NbAu₄ (I4/m), (100) face, 9.6 Å film
functional: r2SCAN
average nearest-neighbour interatomic distance: 2.788 Å
vertical distance between the film's topmost and bottommost nuclei: 8.616 Å
smallest interatomic separation: 2.762 Å

9R-BaRuO3 (R-3m), Rb substituting for Ba (site 1 of 2), 16.7% Rb
functional: rev-vdW-DF2
N(E) within ~0.4 eV of EF: 0.571 states/eV per atom

Mg₆Si₂N (Fm3̄m), (111) face, 4.9 Å film
functional: r²SCAN+rVV10
work function: 3.57 eV

Pd₄Au₃Sn (I4/mmm)
functional: PET-OMAD-S (machine-learned potential)
second-order elastic constant C44: 74.99 GPa
νH: 0.378
polycrystalline P-wave velocity: 3.921 km/s
aggregate shear-wave velocity VS: 1.739 km/s
Debye temperature from elastic constants: 231.8 K

RuCo2CuAl4 (R-3m), neutral Al vacancy (next to 4 Co, 3 Cu and 1 Ru), 32-atom cell
functional: optB86b-vdW
N(E) within ~0.4 eV of EF: 0.529 states/eV per atom

La4Si2Sb (I-42d), Ge substituting for Si, 1 in 8
functional: HSE06
N(E) within ~0.4 eV of EF: 0.604 states/eV per atom

ordered Ga₀.₈₇₅Al₀.₁₂₅P (R3m), neutral P vacancy (V_P) (site 1 of 8), 48-atom cell
functional: r2SCAN
remark: doubtful
net spin magnetic moment per cell: 1 μB
highest spin moment of any atom: 0.108 μB

K5LiSb2 (R-3m), (10-10) surface, 8.6 Å film
functional: HISS
work function: 2.55 eV

BaGeOsO₆ (P312), (112̄0) face, 10.3 Å film
functional: HSE06
γ_surf: 0.35 J m⁻²

β-KP2SbSe6 (P21), Sr substituting for K, 1 in 4
functional: r2SCAN
calculated largest gap near EF: 1.181 eV
calculated HOMO-LUMO gap: 0.565 eV

Ba₄Ti₃O₁₀ (Fmm2), Zr replacing Ti (Zr_Ti) (site 1 of 2), 1 in 6
functional: HSE06
calculated largest gap near EF: 4.015 eV
calculated HOMO-LUMO gap: 4.015 eV

ZrTiV2N4 (R3m), Ni substituting for V (site 1 of 4), 25% Ni
functional: MGGAC
remark: doubtful: the cells may be in different spin or electronic states, so their differences needn't come from the stated change
N(E) within ~0.4 eV of EF: 0.526 states/eV per atom
net spin magnetic moment per cell: 6.28 μB